Computed values

## W3CrC2N2 in Fmm2, (001) biaxial strain, ε = -2.4%
PBEsol results
volume: 9.3 Å³ per atom